{"formula": "an extra Mg atom in amorphous WO3", "case": "charge +2, mean over cells", "xc": "r²SCAN+rVV10 on r²SCAN geometries", "remark": "not checked against measurements; a learned potential made the glass; a saddle is unconfirmed", "barrier to migrate 10 Å from its lowest site [eV]": 1.98}
{"formula": "shorted metal-ferroelectric-metal structure of Pca2_1 Hf0.5Zr0.5O2(001) with Ta-terminated TaN(111) as top and bottom electrodes", "case": "8 cation planes thick, ordered alloy, rock-salt TaN strained to fit the film, abrupt single-domain model, polarization counted from cubic fluorite, with 1/2 H added for each outermost cation at its top interface, polarized away from the top interface, planes counted from the interface that the polarization points away from", "xc": "r²SCAN+rVV10", "remark": "not checked against measurements", "mean cation Bader charge in cation plane 7 [e]": 2.66, "mean cation Bader charge in cation plane 8 [e]": 2.15}
{"formula": "the Σ7 (321)[-111] symmetric tilt grain boundary in bcc W", "case": "pulled along its normal at 0 K with the lateral lattice held, 60-site bicrystal 5.5 Å across at its narrowest with boundaries 13 Å apart, 520 eV cutoff, strain counted from the clean bicrystal's length, tension positive", "xc": "DFT-PBEsol", "remark": "not fully relaxed", "normal stress (at 15% strain) [GPa]": 16.8, "normal stress (at 18% strain) [GPa]": 18.4}
{"formula": "Ni-for-W substitution at the (114)[1-10] symmetric tilt grain boundary in WSi2 with the C11b structure", "case": "W substitutional site, 1.1 Å off the boundary plane, 1 solute/0.82 nm²", "xc": "DFT-r2SCAN", "remark": "not checked against measurements", "segregation energy from a substitutional site in bulk WSi2 (negative if bound) [eV]": -1.96}
{"formula": "adsorbate-free Pt (111) facet", "case": "Cl atom (bonded to 3 Pt of the surface) of the adsorbed product of the step SiH2Cl2 → SiH2Cl* + Cl*, adsorption density 0.94 nm⁻²", "xc": "r²SCAN ΔSCF on r²SCAN+rVV10 geometries", "remark": "not checked against measurements; the program warned about the relaxation's electronic state; the product may have lower forms", "core-level Cl 2p3/2 binding-energy shift (relative to Cl bonded to Si in gaseous SiH2Cl2, after adding the adsorbate-free surface's work function) [eV]": -2.26, "initial-state part of the Cl 2p3/2 shift (relative to Cl bonded to Si in gaseous SiH2Cl2, after adding the adsorbate-free surface's work function) [eV]": 1.68, "final-state (screening) part of the Cl 2p3/2 shift (relative to Cl bonded to Si in gaseous SiH2Cl2, after adding the adsorbate-free surface's work function) [eV]": -3.94}
{"formula": "a-InGaZnO (In:Ga:Zn = 4:1:1)", "case": "O atom (bonded to 4 In at 2.09 to 2.15 Å), pristine, quenched model 7", "xc": "r²SCAN with semicore states", "remark": "such values missed their lab check; a learned potential made the glass", "quadrupole coupling C_Q of ¹⁷O [MHz]": 1.65}
{"formula": "N-on-O substitution close to the Al2O3/Al0.25Ga0.75N(0001) heterointerface", "case": "2.9 Å deep in a-Al2O3 on N-face Al0.25Ga0.75N (000-1), interface 2, 3 Al neighbours", "xc": "DFT-HSE06", "remark": "one site in one model; a metastable level; its depth differs with its charge; this method missed its lab check; includes rebonding", "mass-weighted displacement ΔQ between the charge states (+1/0) [amu^½ Å]": 8.7}
{"formula": "the reaction Zr(MeCp)2(CH3)* → Zr(MeCp)2* + CH3* on Si-terminated ZrSi2(021) (axes c < a < b)", "xc": "rev-vdW-DF2", "remark": "this method missed its lab check; the barrier may be too low, as DFT didn't follow the whole path", "activation barrier from the adsorbed reactant [eV]": 0.49}
{"formula": "h-BN", "sg": "P63/mmc", "case": "Mg on B's site next to O on N's site, at the measured lattice, charge 0, atom: Mg with 3 N at 1.88 to 2.18 Å and 1 O at 1.92 Å, part of the defect", "xc": "HSE06 ΔSCF on r²SCAN geometries", "remark": "such values missed their lab check, which had only other elements; the frozen core may make Mg's shifts 10 to 20% too large", "core-level Mg 2p binding-energy shift (relative to Mg on B's site at charge -1) [eV]": 2.01}
{"formula": "Ga-Zn-O in the amorphous phase (Ga:Zn at. ratio 2:1)", "case": "Zn atom (bonded to 4 O; 3.59 Å from the defect) at interstitial H (charge +1; as a hydroxyl; nearest metals Ga at 2.3 Å, Zn at 2.6 Å, Zn at 2.6 Å, Ga at 3.0 Å and Zn at 3.3 Å)", "xc": "DFT-r2SCAN", "remark": "such values missed their lab check; a learned potential made the glass", "quadrupole coupling C_Q of ⁶⁷Zn [MHz]": -29.8, "field-gradient asymmetry η": 0.25}
{"formula": "regular aluminum–oxygen bond near the interface of Al2SiO5 on GaN(0001)", "case": "1.4 Å into the amorphous Al2SiO5 from interface 1, the Ga face, (0001), of GaN against Al2SiO5, total charge 0, reaction: among the atoms of Al-O + HF, a step that breaks O-H, O-Al, O-Al, Al-F, Al-O and Al-F and forms O-H, Al-O, Al-F and Al-O", "xc": "DFT-r2SCAN", "remark": "one path at one site in one model; an end point may not be fully relaxed; the path dips below its end; not checked against measurements", "reaction energy (final less initial state) [eV]": 0.36}
{"formula": "Ga-Zn-O in the amorphous phase (Ga:Zn at. ratio 5:1)", "case": "O atom (bonded to 2 Ga and 1 Zn at 1.92 to 1.96 Å), pristine, quenched model 4", "xc": "r²SCAN with semicore states", "remark": "such values missed their lab check; a learned potential made the glass; the sign means little, as η is near 1", "quadrupole coupling C_Q of ¹⁷O [MHz]": -3.50}